First-principles data

HSE06 gives lanthanum lutetium bismuth oxide (LaLu5Bi2O6) (Cm) a formation enthalpy of -2.9 eV per atom.
LDA gives Sn4PbGeSi2 (I-4) a volume of 28 A^3/atom.